Computed values

Crystal & Space group & Case & Functional & Remark & Result \\
\hline
LaRhAl11 & P-1 & neutral Rh interstitial, 26-atom cell & DFT-PBEsol & - & density of states within about 0.4 eV of the Fermi level 0.393 states/eV per atom \\
cubic ScHfIrPd(110) slab & F4̄3m, #216 & 4.6 Å thick film & DFT-HSE06 & - & work function 3.63 eV \\
cubic Ta₂CrRu & Fm3̄m, #225 & neutral missing ruthenium atom (V_Ru), supercell size: 32 atoms & DFT-PBEsol & - & density of states within about 0.4 eV of the Fermi level 0.525 states/eV per atom \\
tetragonal HfAgZn(110) slab & I4mm, #107 & 10.8 Å thick film & DFT-r2SCAN & - & mean distance to the nearest neighbour 2.741 Å; distance between the film's outermost nuclei 8.741 Å; shortest distance between two atoms 2.681 Å \\
Ta4W3Ir & Pmmm & Zr substituting for Ta (next to 2 Ir and 6 W), 1 in 16 & DFT-HSE06 & - & density of states within about 0.4 eV of the Fermi level 0.431 states/eV per atom \\
Cd8S5Te3 & Cm & N substituting for S (site 5 of 5), 1 in 10 & DFT-r2SCAN & - & substitution energy 3.80 eV \\
famatinite Cu₃SbS₄ & - & substitutional silver on the antimony site (Ag_Sb), substituted fraction x = 1/4 & DFT-r2SCAN & - & substitution energy 0.95 eV \\
tetragonal SrZn₂Al₆ & P4/mmm, #123 & substitutional barium on the strontium site (Ba_Sr), substituted fraction x = 1/4 & DFT-r2SCAN & - & substitution energy 0.38 eV \\
orthorhombic AuInTe₂ & Pccm, #49 & freestanding sheet, 2 monolayers & r²SCAN+D3(BJ) & - & electron affinity 4.25 eV \\
trigonal Ba₃FeNb₂O₉ & P3̄m1, #164 & substitutional hafnium on the niobium site (Hf_Nb), substituted fraction x = 1/6 & DFT-PBEsol & - & density of states within about 0.4 eV of the Fermi level 0.163 states/eV per atom; spin polarisation near the Fermi level -99.47 %; net spin moment of the cell 13 μB; largest spin moment on one atom 3.645 μB \\
wurtzite CdTe(101̄0) slab & P6₃mc, #186 & 11.9 Å thick film & DFT-r2SCAN & - & surface energy 0.24 J/m2 \\
orthorhombic RuAl₂ & Fddd, #70 & substitutional cadmium on the ruthenium site (Cd_Ru), substituted fraction x = 1/8 & r²SCAN+SOC & doubtful: it includes the strain energy of another functional's geometry & substitution energy 4.65 eV \\
hexagonal Rb₂K₄SbBi & P6̄m2, #187 & substitutional strontium on the rubidium site (Sr_Rb) (next to 3 Bi and 6 K), 12.5% Sr doping & DFT-HSE06 & - & largest spin moment on one atom 0.012 μB \\
cubic ZrV₂O₇ & Pa3̄, #205 & substitutional bismuth on the zirconium site (Bi_Zr), substituted fraction x = 1/4 & r²SCAN+D3(BJ)-ATM & - & net spin moment of the cell 1 μB; largest spin moment on one atom 0.169 μB \\
monoclinic PtPd₆Au₂ & C2/m, #12 & neutral missing palladium atom (V_Pd) (next to 1 Au, 8 Pd and 3 Pt), supercell size: 36 atoms & DFT-PBEsol & - & density of states within about 0.4 eV of the Fermi level 1.395 states/eV per atom \\
triclinic V₂Se₃ & P1̄, #2 & - & HSEsol & not the ground state & largest spin moment on one atom 2.069 μB \\
triclinic Y₃PtGa₃ & P1̄, #2 & neutral platinum on the gallium site (Pt_Ga) (next to 1 Ga and 3 Pt), 28-site supercell, all Δμ = 0 relative to the elemental phases & DFT-HSE06 & doubtful: it includes the strain energy of another functional's geometry & formation energy -0.25 eV \\
Hf2SnS5Se & Cm & sheet, 1 layer & HISS & - & ionization energy 7.29 eV \\
monoclinic V₂Sn₃Se₁₀ & C2/m, #12 & freestanding sheet, 1L & HSE12s & - & largest spin moment on one atom 1.884 μB \\
orthorhombic LuAlO₃ & Imma, #74 & neutral missing oxygen atom (V_O) (3-fold site), supercell size: 40 atoms & DFT-PBEsol & - & calculated widest gap near the Fermi level 2.568 eV; calculated gap between filled and empty levels 1.789 eV \\
hexagonal TaVSi & P6̄2m, #189 & neutral silicon on the vanadium site (Si_V), supercell size: 27 atoms & DFT-r2SCAN & - & density of states within about 0.4 eV of the Fermi level 0.537 states/eV per atom; spin polarisation near the Fermi level -16.07 %; net spin moment of the cell 7.794 μB; largest spin moment on one atom 1.131 μB \\
tetragonal Au₃Cu(100) slab & I4/mmm, #139 & 4.0 Å thick film & HSE12s & doubtful: it includes the strain energy of another functional's geometry & surface energy 1.07 J/m2 \\
triclinic LiSn₂Cl₅ & P1, #1 & - & DFT (LDA) & - & calculated band gap 2.28 eV \\
MnCu3Te4 & P-43m & - & N12 & - & net magnetic moment 0.26 μB/atom \\